Q: What does CCSD(T)//ωB97X-D3(BJ) give for the gas-phase dissociative ionization e⁻ + S(NEtMe)2 → S(NEtMe)⁺ + NEtMe + 2 e⁻ (remark: not checked against measurements)?
A: The thermochemical threshold at 0 K is 9.56 eV.